Computed values

La4Sc [R-3m], P = 1 GPa / PET-MAD-S 1.6 (machine-learned potential) / volume per atom: 32.7 A^3/atom
Cd2Be3S3Se2 [Imm2] / HSE06 hybrid DFT / volume per atom: 19.4 A^3/atom
ScAuGaAl4 [P4/mmm] / DFT-LDA / volume per atom: 17.0 A^3/atom
Cs2PbSe2O8 [R-3m] / MACE-MPA-0 (machine-learned potential) / volume per atom: 19.5 A^3/atom